Calculated properties

r2SCAN+U gives NaFe2Mo3O12 in P-1 a largest spin moment within a sphere of 4.00 μB.